DFT results

ωB97X-D3(BJ) gives gaseous W(NtBu)2(NMe2)⁻ (singlet, anion of: bis(tert-butylimido)(dimethylamido)tungsten) a length of the shortest bond between central W and ligand N of 1.779 Å, a longest W–N distance from the central atom to a ligand of 1.990 Å, a θ_min(N–W–N) of 119 degrees and a widest N–W–N angle of 121 degrees.

PBE0-D3(BJ) predicts that gaseous [W(NH2)5]2 (remark: a ground state's spin is unsure) has a smallest W-N interatomic distance, central atom to ligand of 1.970 Å, an upper end of the range of central W to ligand N distances of 2.216 Å, a central W atomic charge from intrinsic atomic orbitals of 1.65 e, a q(W) of the central atom from Bader analysis of 2.66 e and a spacing between the two central atoms of 3.561 Å.